Simulation summary

Σ21 (4-21)[11-2] symmetric tilt grain boundary in CsCl-type RhAl / DFT-r2SCAN / minimum Al-Al internuclear distance 2.61 Å / smallest distance between an aluminum atom and any rhodium atom 2.36 Å / minimum Rh-Rh internuclear distance 2.47 Å
Σ33 (225)[1-10] symmetric tilt grain boundary in fcc Al / DFT-r2SCAN (remark: a lower structure may exist; may depend on the cell's size) / minimum Al-Al internuclear distance 2.65 Å